First-principles data

- Zr3FeRh2 (P4/mmm, #123): WC mean density of states in a window of roughly ±0.2 eV centred on EF 0.882 states/eV per atom, spin polarization near the Fermi level 10.55 %, highest spin magnetic moment among all atomic sites 1.029 Bohr magnetons
- AuAl (P6/mmm, #191): DFT (LDA) mean density of states in a window of roughly ±0.2 eV centred on EF 0.368 states/eV per atom
- CaHf2Ir2 (I4/mmm, #139), same cell size and shape as CaNb2Ir2: DFT (LDA) mean density of states in a window of roughly ±0.2 eV centred on EF 0.677 states/eV per atom
- Ta2Mn2Ir3Rh (Fmmm, #69): DFT (LDA) mean density of states in a window of roughly ±0.2 eV centred on EF 0.867 states/eV per atom, spin polarization near the Fermi level -29.17 %, highest spin magnetic moment among all atomic sites 2.525 Bohr magnetons